1. reaction ZrCp2Cl2* + SiI3* → ZrCp2Cl* + SiClI3* on Si-terminated ZrSi2(021) (axes c < a < b): r2SCAN+rVV10//rev-vdW-DF2 (remark: this method puts whole depositions too far uphill) energy change of the surface reaction, each species adsorbed on its own 1.45 eV
2. initially clean Rh(111) after adsorption of 5.4 N atoms per nm², removal of one surface atom as Rh(g), 0.75 nm² cell: r2SCAN+rVV10 (remark: not checked against measurements; an upper bound; r2SCAN+rVV10's magnetism here may be an artefact) energy required for removal at the least strongly held site found, any ligands being taken from the surface 6.80 eV